Simulation summary

Calculations on ditantalum silicide (Ta2Si) (No. 140) with PBE yield an electronic DOS in a window of about ±0.2 eV centered on the Fermi energy of 0.567 states/eV per atom.
With LDA, we obtain for AuCuGe2 (P-3m1) an electronic DOS in a window of about ±0.2 eV centered on the Fermi energy of 0.355 states/eV per atom and an average Fermi velocity of 9.914 10⁵ m/s.